First-principles data

tetragonal Hf2 Ir1(001) surface [I4/mmm], 5.2 Å thick layer
functional: HSE06
work function: 3.8 eV

monoclinic In1 Sb1 Se1 [Cm]
functional: rev-vdW-DF2
CBM effective mass: 0.26 m0

Ti6CuAl2 [P-62m]
functional: PBEsol
electronic density of states near the Fermi level (within about 0.4 eV): 1.121 states/eV per atom
G_Hill: 62.98 GPa
Hill-averaged Young's modulus: 162.2 GPa
elastic stiffness coefficient c11: 216.4 GPa
elastic stiffness coefficient c12: 100.4 GPa
elastic stiffness coefficient c13: 79.54 GPa

YCo2Ge2 [Cmme], Pd substituting for Co (5-fold site), 1 in 12
functional: r2SCAN
electronic density of states near the Fermi level (within about 0.4 eV): 0.658 states/eV per atom

rhombohedral Cr1 N8 Zr7 [R-3m], Vac_Zr (q = 0) center (site 1 of 4), supercell size: 48 atoms, reference: pure elements
functional: PBEsol
defect formation enthalpy ΔH_f: 3.6 eV

cubic Cu1 Pd7 [Fm-3m]
functional: TM
remark: doubtful
electronic density of states near the Fermi level (within about 0.4 eV): 1.400 states/eV per atom

Hf2TaS5Te [P3m1]
functional: LDA
electronic density of states near the Fermi level (within about 0.4 eV): 0.349 states/eV per atom

orthorhombic Co5 Ir1 V6 [Immm]
functional: PBEsol
atomic volume: 12 Å3/atom

trigonal Hg2 S1 Te2 Zn1(11-20) surface [P3m1], 8.7 Å thick layer
functional: r2SCAN
⟨d_NN⟩: 2.538 Å
film thickness t from the outermost nuclear positions: 7.602 Å
smallest interatomic separation: 2.257 Å

orthorhombic B4 Ca2 Ni1 Rh4 [Fmmm]
functional: HSE06
remark: doubtful: the average over energy may be far from the value at the Fermi level itself, and can even change the other way
electronic density of states near the Fermi level (within about 0.4 eV): 0.108 states/eV per atom

Ba2As [Fm-3m], neutral Ba-on-As antisite, 24-atom cell, As-rich
functional: HSE06
remark: doubtful: it includes the strain energy of another functional's geometry
defect formation enthalpy ΔH_f: 7.4 eV

cubic Cu2 Mg1 Y1(110) surface [Fm-3m], 9.3 Å thick layer
functional: PBEsol
surface energy: 1.2 J/m2

monoclinic Ca3 Pd2 Sn3(010) surface [C2/m], 9.2 Å thick layer
functional: PBEsol
remark: doubtful: the cells may differ in a second way, such as a distortion that only some of them made, so their differences needn't come from the stated change
surface energy: 1.0 J/m2

ScZrPSe [R3m]
functional: HSE06
theoretical bandgap energy: 0.0 eV

YPd3Ga4 [P4/mmm], Si substituting for Ga, 1 in 16
functional: r2SCAN+D3(BJ)
electronic density of states near the Fermi level (within about 0.4 eV): 0.433 states/eV per atom

orthorhombic Co1 Mo1 Si1 [Pnma]
functional: PBEsol
formation energy: -0.6 eV per atom

tetragonal Fe1 Pt1 Rh2(100) surface [I-4m2], 3.8 Å thick layer
functional: PBEsol
work function: 5.1 eV

Cs2CO3 [P21/c], N substituting for O (site 1 of 3), 1 in 12
functional: MGGAC
net μ_spin per cell: 1.004 μB
maximum local spin moment: 0.607 μB

Th2Al2C3 [Pnnm], (010) surface, 17.3 Å film
functional: PBEsol
surface energy: 2.2 J/m2

Fe3Co4 [I4/mmm], neutral Co vacancy (14-fold site), 35-atom cell
functional: MS-B86bl
electronic density of states near the Fermi level (within about 0.4 eV): 0.479 states/eV per atom
spin polarization around the Fermi energy: -40.32 %
net μ_spin per cell: 77.11 μB
maximum local spin moment: 2.942 μB

tetragonal Al4 Ni5 Zr1 [P4/mmm], Vac_Ni (q = 0) center (site 2 of 3), 40-atom supercell
functional: r2SCAN
maximum change in position of a host atom: 0.096 Å

trigonal B1 Ni2 Sc1 [P3₂12], Co_Ni center, 1-in-18 replacement
functional: HSE06
theoretical energy gap between occupied and unoccupied states: 0.000 eV

chalcopyrite MgSiAs₂ [I-42d], Se_Si center, 1-in-8 replacement
functional: MS-PBEl
ΔE_sub: 2.1 eV

In3GaS6 [P1]
functional: PBEsol
atomic volume: 25 Å3/atom